{"compound": "ZnBeTe2", "space_group": "No. 156", "system": "temperature: 300", "method": "HSE06 hybrid DFT", "lattice thermal conductivity along the most conductive direction at 300 K from the Boltzmann transport equation with HSE06 [W/mK]": 15.63, "average isotopically pure lattice thermal conductivity at 300 K (BTE, HSE06) [W/mK]": 14.56, "relative weight of the four-phonon channel in the scattering of phonons that carry heat, from HSE06-based Boltzmann transport at 300 K [%]": 13.6, "phonon mean free path at 50% cumulative lattice thermal conductivity at 300 K (BTE, HSE06) [nm]": 112.3, "κ_L along a at 300 K (HSE06, BTE) [W/mK]": 15.63, "κ_L along b at 300 K (BTE, HSE06) [W/mK]": 15.63}
{"compound": "K3CuO2", "space_group": "No. 58", "method": "Boltzmann equation in r²SCAN+U", "average frequency-normalised phonon broadening at 300 K from r2SCAN+U Boltzmann transport calculations [%]": 8.40}
{"compound": "Ba3Cu2O6", "space_group": "No. 65", "method": "r²SCAN with independent particles and HSE06's gap", "spread in the absorption edge across light polarizations [eV]": 0.13, "high-frequency dielectric constant ε_∞ in the independent-particle approximation": 5.24, "maximum theoretical power conversion efficiency (PCE) of a solar absorber layer 500 nm thick [%]": 20.5, "optical absorption coefficient α at 589 nm [per μm]": 13.14}
{"compound": "beta-elemental tantalum", "space_group": "No. 136", "method": "linear response in r²SCAN", "EPC constant λ calculated with r2SCAN": 0.65, "observed": "Ta (Im-3m): electron–phonon coupling constant = 0.65"}
{"compound": "Ca2(O2)F2", "space_group": "No. 11", "system": "(10-1) surface plane", "method": "r²SCAN+rVV10", "specific surface energy [J/m^2]": 0.9}
{"compound": "RaN4", "space_group": "No. 62", "method": "r²SCAN, from the optical spectrum", "plasma frequency of the Drude term [eV]": 2.11}
{"compound": "Pb7Mn2Si6O21", "space_group": "No. 161", "system": "temperature: 300", "method": "r2SCAN meta-GGA", "four-phonon scattering fraction for heat-carrying modes at 300 K from the Boltzmann transport equation with r2SCAN [%]": 13.0, "MFP below which phonons contribute 50% of κ_lat at 300 K (r²SCAN, BTE) [nm]": 22.9}
{"compound": "Y3In3Sb2O14", "space_group": "C2/m", "system": "wavelength: 248, thickness: 2000, diameter: 50, bias: 3, gap: HSE06, bands: semilocal", "method": "HSE06, with r²SCAN's spin-orbit correction", "calculated photodiode band gap [eV]": 3.73}
{"compound": "NdPtSe3", "space_group": "Cmcm", "method": "r2SCAN meta-GGA", "shear modulus [GPa]": 36, "Young modulus [GPa]": 95}
{"compound": "Sc2ON", "space_group": "No. 129", "method": "r2SCAN meta-GGA", "B_0 [GPa]": 198}
{"compound": "Ag2MgSnTe4", "space_group": "No. 82", "system": "temperature: 300, bands: hse06, carriers: holes, doping: 19", "method": "AMSET without the carriers' screening of phonons (r²SCAN's bands fitted to HSE06's, with spin-orbit coupling)", "AMSET-predicted Seebeck coefficient α at n_h = 10¹⁹ cm⁻³ and T = 300 K [μV K⁻¹]": 271, "p-type PF_max (AMSET, 300 K) [μW/(cm K²)]": 10.5, "maximum p-type power factor along the best axis at 300 K from AMSET [μW/(cm K²)]": 10.7, "AMSET p-type PF_best/PF_worst at 300 K and the optimal doping for the best axis": 1.1, "peak p-type ZT at 300 K with an assumed lattice thermal conductivity": 0.24}
{"compound": "Cu5Si3", "space_group": "No. 193", "system": "start: r²SCAN", "method": "G₀W₀@r²SCAN", "G0W0 quasiparticle lifetime of electrons 2 eV above the Fermi level [fs]": 10.1, "G0W0 electron inelastic mean free path at 2 eV [nm]": 8.4, "G0W0 hole lifetime at 2 eV [fs]": 13.6, "inelastic scattering length of holes at 2 eV in the G0W0 approximation [nm]": 4.8, "G0W0 electron inelastic mean free path at 5 eV [nm]": 2.2}
{"compound": "Sc2TaB6", "space_group": "P6/mmm", "system": "(11-26) surface", "method": "r2SCAN meta-GGA", "workfunction [eV]": 3.8}
{"compound": "ScSbTe3", "space_group": "No. 160", "system": "start: r²SCAN, carriers: holes", "method": "G₀W₀@r²SCAN", "hole mass m_h at the G_0W_0 level (min. over directions) [m_e]": 0.26, "m_h* (G0W0, heaviest direction) [m_e]": 0.29, "assured DOS mass m_d* for holes from G₀W₀ [m_e]": 0.38, "hole Fermi-surface complexity factor from one-shot GW": 1.7, "assured Fermi surface complexity factor for holes from G0W0": 1.7}
{"compound": "Ho3OsO7", "space_group": "No. 20", "method": "HSE06 hybrid DFT", "remark": "without scattering by spins", "κ_L along a at 300 K (HSE06, BTE) [W/mK]": 2.04, "κ_L along b at 300 K (BTE, HSE06) [W/mK]": 1.99, "HSE06 κ_ph(300 K) along the crystallographic c axis from the Peierls–Boltzmann equation [W/mK]": 3.09, "average isotopically pure lattice thermal conductivity at 300 K (BTE, HSE06) [W/mK]": 2.38, "lattice thermal conductivity along the most conductive direction at 300 K from the Boltzmann transport equation with HSE06 [W/mK]": 3.09}
{"compound": "AgAuSb2Te2", "space_group": "No. 9", "method": "r²SCAN+rVV10", "density [g/cm^3]": 8.02, "E_hull (compound itself excluded from the hull) [meV per atom]": 31}
{"compound": "cristobalite-type boron arsenate", "system": "temperature: 300", "method": "Boltzmann equation in PET-MAD, on a structure that the potential relaxed and DFT didn't", "relative coherence contribution to the lattice thermal conductivity at 300 K (BTE, machine-learned potential) [%]": 0.21, "4-phonon scattering normalised by total scattering for heat-transporting modes at 300 K (phonon Boltzmann equation, MLFF) [%]": 9.1, "thermal-conductivity-weighted median phonon mean free path at 300 K from the BTE with a machine-learning interatomic potential [nm]": 75.3, "lattice contribution to the a-axis thermal conductivity at 300 K (MLFF + BTE) [W/mK]": 43.92, "κ_ph,b (300 K, MLIP + BTE) [W/mK]": 43.92, "c-axis κ_lat at 300 K from Boltzmann transport with a machine-learned force field [W/mK]": 36.94}
{"compound": "α-diboron trioxide", "space_group": "No. 152", "method": "r²SCAN's bands fitted to HSE06's (with spin-orbit coupling)", "HSE06+SOC band gap of the bands used [eV]": 8.45}
{"compound": "TiNi4Be8", "space_group": "No. 139", "method": "r2SCAN meta-GGA", "total magnetic moment per atom [μB/atom]": 0.0}
{"compound": "Pb3Te2Se", "space_group": "No. 164", "system": "temperature: 900, bands: hse06, carriers: electrons, doping: 19", "method": "strained cells' stresses (r²SCAN+rVV10)", "longitudinal elastic modulus (AMSET input) [GPa]": 85}
{"compound": "CsGaSb4", "space_group": "No. 62", "system": "(101) surface plane", "method": "r2SCAN meta-GGA", "specific surface energy [J/m^2]": 0.4}
{"compound": "Os4Ga12Al", "space_group": "No. 12", "method": "r2SCAN meta-GGA", "density [g/cm^3]": 10.23, "E_hull (compound itself excluded from the hull) [meV per atom]": 131, "cohesive energy [eV/atom]": 4.27, "total DOS at the Fermi energy [per eV per atom]": 0.26}
{"compound": "Ca3Al2Ge3O12", "space_group": "No. 142", "method": "r2SCAN meta-GGA", "DOS effective mass of electrons m_de [m_e]": 0.43, "valence-band DOS effective mass [m_e]": 6.39, "smallest splitting between the lowest and next conduction bands near the conduction band minimum [eV]": 1.27, "effective electron mass m_n* in the direction of lowest mass [m_e]": 0.43, "maximum directional electron effective mass [m_e]": 0.44, "splitting between the spin-up and spin-down conduction band minima [eV]": 0.00}
{"compound": "GaGeSe", "space_group": "No. 164", "system": "gap: HSE06, wavelength: 589, thickness: 500", "method": "r²SCAN with spin-orbit coupling, by independent particles and with the shift to HSE06's gap", "polarization anisotropy of the absorption onset with spin-orbit coupling [eV]": 1.32, "optical absorption coefficient at 589 nm including spin-orbit coupling [per μm]": 2.63, "upper limit of solar power conversion efficiency (PCE) for a 500 nm film with SOC included [%]": 22.5, "high-frequency dielectric constant in the independent-particle approximation with spin-orbit coupling": 8.91}
{"compound": "Sc4ZrP5", "space_group": "No. 71", "system": "(010) surface plane", "method": "r2SCAN meta-GGA", "specific surface energy [J/m^2]": 0.8}
{"compound": "CaLa(O2)2F", "space_group": "No. 62", "method": "HSE06 hybrid DFT", "maximum phonon frequency ω_max at Γ (HSE06, no NAC) [cm^-1]": 946, "absolute Raman efficiency of the dominant line above 50 cm⁻¹ at the HSE06 level [10⁻⁹ per cm and steradian]": 86.4, "HSE06 differential Raman cross section per unit volume summed over all non-LO lines above 50 cm⁻¹ [10⁻⁹ per cm and steradian]": 260.9, "area of the most intense Raman band as a percentage of the total spectral area (HSE06) [%]": 33, "position of the strongest Raman peak (HSE06) [cm^-1]": 941}
{"compound": "vanadium(II) sulfide (VS)", "space_group": "No. 62", "system": "non-spin-polarized", "method": "r2SCAN meta-GGA", "E_form [eV/atom]": -1.0, "observed": "VS (phase not stated): formation enthalpy = -45 kcal/mol, or -0.976 eV/atom (298 K)"}
{"compound": "Ga3Al6Sb5As4", "space_group": "No. 44", "method": "r²SCAN+rVV10", "E_form [eV/atom]": -0.4}
{"compound": "Li5Zn2Ni3In5O15", "space_group": "No. 5", "method": "r2SCAN meta-GGA", "energy by which FM order is favored over the best competing order [meV per magnetic atom]": -34}
{"compound": "Al7B18", "space_group": "No. 166", "system": "spin-orbit: if heavy", "method": "r2SCAN meta-GGA", "electron-phonon-coupling-weighted log-average phonon energy [meV]": 56.5, "defect-free London length λ_L calculated with r2SCAN, including the spin-orbit correction if any [nm]": 35, "coherence length ξ of the defect-free superconductor from r2SCAN, with any correction for spin-orbit interaction [nm]": 367, "spread of the SC gap Δ(k) over the FS (r2SCAN, incl. any SOC correction) [%]": 75, "product λ⟨ω²⟩ of EPC constant and mean square phonon frequency in r2SCAN, with any SOC correction [meV²]": 2389}
{"compound": "cubic K3Sb", "space_group": "Fm-3m", "method": "r²SCANh", "total magnetic moment per atom [μB/atom]": 0.0}
{"compound": "Fe2OsBe2Si3", "space_group": "P4/mmm", "method": "r2SCAN meta-GGA", "remark": "the magnetic order is undecided", "largest site-resolved magnetic moment [μ_B]": 0.37, "spontaneous magnetization [T]": 0.00, "Fermi-level spin polarization magnitude [%]": 0.00, "energy by which FM order is favored over the best competing order [meV per magnetic atom]": -1}